{"formula": "a-SiO2 (4.1 OH/nm²)", "case": "reaction O-[C4H12NSi]* + RuCp2 → O-Ru(C5H5)* + [C4H12NSi]C5H5 (RuCp2 = bis(cyclopentadienyl)ruthenium) at a full inhibitor layer of bis(dimethylamino)dimethylsilane (bound by SiMe2(NMe2)2 + H* → SiC4H12N* + C2H7N; 2.1 per nm²), less one molecule per cell,, 1.45 nm² supercell", "xc": "rev-vdW-DF2//r²SCAN+rVV10", "remark": "not checked against measurements; a higher saddle may lie on the way; from a constrained structure, not a true saddle; one patch of a glass that a learned potential made; the reference layer relaxed to a lower form; the slab has a lower form", "transition-state energy referenced to the reactants at infinite separation [eV]": 3.00, "ETS − EIS, with the adsorbed state as initial state (IS) [eV]": 3.62}